First-principles data

chlorine-covered germanium (001) 2×1 surface, neutral Te atom on Ge's site, 1.28 nm² slab cell by r2SCAN+rVV10 → mean Te–host bond length ⟨d⟩ at a site in the outermost atomic layer 2.68 angstrom, average bond length between Te in the second atomic layer and its host neighbors 2.67 angstrom, mean tellurium–host bond length in the third atomic layer between the dimer rows 2.74 angstrom, d̄(Te–host), fourth layer, inter-row site 2.75 angstrom, ⟨d(Te–host)⟩, layer 4, under a dimer row 2.71 angstrom, average Te–host bond length for Te in the sixth atomic layer 2.73 angstrom
H-covered GaP(001)-2×2, neutral Te atom on P's site, one H on each dimer, 1.18 nm² cell by r2SCAN+rVV10 (remark: the dopant has lost some of that site's bonds) → mean length of the Te atom's bonds to the host (in the top atomic layer (a threefold site next to one anion)) 2.61 Å